{"formula": "CoFeSi", "sg": "P6₃/mmc", "xc": "mBEEF", "D(E) averaged from about 0.2 eV below to about 0.2 eV above E_F [states/eV per atom]": 0.677, "spin polarization near the Fermi level [%]": -33.43, "maximum local spin moment [μ_B]": 2.503}
{"formula": "α-CF₄", "xc": "HSE06+D3", "theoretical electronic band gap [eV]": 11.8}
{"formula": "AlIn₂N₂As", "sg": "P3m1", "case": "(0001) in-plane biaxial strain of +2%, no out-of-plane cell relaxation", "xc": "GAM", "remark": "doubtful", "strain energy [meV per atom]": 7.493}
{"formula": "Ni₇Pd", "sg": "P-6m2", "xc": "PBEsol", "net magnetic moment μ [μB per atom]": 0.6}
{"formula": "Mn₃Ta₂Ge", "sg": "R-3m", "case": "120° spin structure", "xc": "AM05", "theoretical electronic band gap [eV]": 0.0}
{"formula": "Zn₄La₃Si₂", "sg": "P-62m", "case": "at the lattice parameters of Sc₃Zn₄Si₂", "xc": "r2SCAN", "bulk modulus B_0 [GPa]": 178}
{"formula": "ordered Hf₀.₂₅Zr₀.₇₅P", "sg": "P-3m1", "case": "P-3m1-type order, 5% pairs of dissimilar atoms", "xc": "vdW-DF-C09", "remark": "doubtful: it includes the strain energy of another functional's geometry", "enthalpy of formation [eV per atom]": -1.5}
{"formula": "Sc4IrCoPt2", "sg": "R-3m", "case": "on the lattice of Sc4IrCoNi2", "xc": "vdW-DF2", "net magnetic moment μ [μB per atom]": 0.1}
{"formula": "Ni₇Rh", "sg": "Fm-3m", "xc": "PBEsol", "enthalpy of formation [eV per atom]": 0.0}
{"formula": "CoLaBa₂O₆", "sg": "Fm-3m", "case": "(001) biaxial strain, ε = +2%", "xc": "PET-OMat-S (machine-learned potential)", "strain energy [meV per atom]": 5.106, "mean in-plane stress σ_∥ (positive = tensile) [GPa]": 2.796}
{"formula": "C₆H₁₆O₁₄", "sg": "P-1", "case": "(001) biaxial strain, ε = -1%", "xc": "r2SCAN+D3(BJ)", "electron effective mass m* [m_e]": 0.67}
{"formula": "B₃AlP₃As", "sg": "Pmm2", "xc": "LAK", "theoretical electronic band gap [eV]": 0.5}
{"formula": "WMoP2As2", "sg": "Cm", "case": "+0.75% biaxial strain in the (010) plane", "xc": "PBEsol", "volume per atom [Å^3/atom]": 16}
{"formula": "BiIn₄S₃", "sg": "I4/mmm", "case": "pressure: 3 GPa", "xc": "PET-OMAD-S (machine-learned potential)", "volume per atom [Å^3/atom]": 23}
{"formula": "ordered ScSi₁.₅Ge₀.₅", "sg": "Pm", "xc": "r2SCAN", "Si-site bond length averaged over the 12 nearest neighbours [Å]": 2.984}
{"formula": "MnB", "sg": "Cmcm", "case": "(001) biaxial strain, ε = +1%", "xc": "PBEsol+DMFT", "maximum long-time d-shell magnetic moment in the paramagnetic phase [μ_B]": 1.138, "largest unscreened (instantaneous) d-shell local moment [μ_B]": 2.182, "quasiparticle mass enhancement": 2.775}